monoclinic ZrO2, interstitial Zr, charge +3, spin 1/2, about C1 symmetry, nucleus: Zr with 7 O at 2.01 to 2.26 Å, 2.96 Å from the atom with the most spin / r2SCAN on HSE06 geometries (remark: hardly checked against measurements for such a metal; the orbital term is left out, and may be large; the isotropic part lacks core polarization; in a test radical the isotropic part was over 25% off the all-electron value) / axial ⁹¹Zr hyperfine coupling b (A∥ = a + 2b): -1.20 MHz
ordered Hf0.5Zr0.5O2 (space group Pc), F on the O site, polar orthorhombic phase, Hf and Zr in alternate (001) planes, charge 0, spin 1/2, on the O site with 1 Hf and 2 Zr at a mean 2.11 Å, about C1 symmetry, nucleus: Zr with 6 O at 2.11 to 2.39 Å and 1 F at 2.20 Å, with the most spin / r2SCAN on HSE06 geometries (remark: hardly checked against measurements for such a metal; the orbital term is left out, and may be large; the isotropic part lacks core polarization; in a test radical the isotropic part was over 25% off the all-electron value) / axial ⁹¹Zr hyperfine coupling b (A∥ = a + 2b): -10.9 MHz